First-principles data

Formula & Space group & Method & Spectral reflectance R(λ) at 450 nm [%] & Spectral reflectance R(λ) at 550 nm [%] & Spectral reflectance R(λ) at 633 nm [%] & Spectral reflectance R(λ) at 650 nm [%] \\
\hline
Sr2Pd5Ag5 & Pmmm & r²SCAN & 55 & 56 & 57 & 58 \\